DFT results

1. AlGa$_2$In$_3$P$_6$ in P3m1: PET-OMat-S (machine-learned potential) B$_0$ 67 GPa
2. phosphorus trichloride (PCl$_3$) in P6$_3$: r2SCAN+D3(BJ) B$_0$ 7 GPa
3. ordered Cd$_{0.5}$Hg$_{0.5}$S$_{0.75}$Se$_{0.25}$ in P3m1: Stillinger-Weber (force field) B$_0$ 62 GPa
4. ordered Ge$_{0.5}$Sn$_{0.5}$S$_{0.5}$Se$_{0.5}$ in P4/mmm: PET-MAD-S 1.6 (machine-learned potential) B$_0$ 54 GPa